Task: estimate the r2SCAN result for YNiZnGa2 (space group I-4m2).
Answer: ⟨V_Bader⟩(Y) 16.1 Å³, ⟨V_Bader⟩(Ni) 16.3 Å³, ⟨V_Bader⟩(Zn) 15.6 Å³ and ⟨V_Bader⟩(Ga) 18.5 Å³

Q: What does r²SCAN+rVV10 give for C6H6Cl2N2OPd (space group P21/c)?
A: The 2p orbital population per N atom (occupied states) is 3.3, the DOS-weighted average of E − E_VBM over occupied N 2p states is -5.94 eV, the 1s orbital population per H atom (occupied states) is 0.6, the DOS-weighted average of E − E_VBM over occupied H 1s states is -6.36 eV, the 3p orbital population per Cl atom (occupied states) is 5.5 and the DOS-weighted average of E − E_VBM over occupied Cl 3p states is -1.97 eV.

Q: What does r²SCAN shifted to the HSE06 gap give for monazite-type BiAsO4?
A: The refractive index n along [010] at λ = 589 nm is 2.11, the 589 nm index of refraction with vibration direction nearly normal to (001) is 2.12 and the n (λ = 589 nm, E at 3° to a) is 2.17.
In experiments on it, the refractive index is 2.2 (rooseveltite, at 589 nm).

Q: What does r²SCAN with spin–orbit coupling give for Cr2ScRbO8 (space group C2/m)?
A: The hole-band spin splitting is 0.00 meV, the α (VB spin splitting) is 0.00 eV Å, the spin-orbit-induced spin splitting in the conduction band is 0.00 meV and the conduction-band spin-splitting coefficient α is 0.00 eV Å.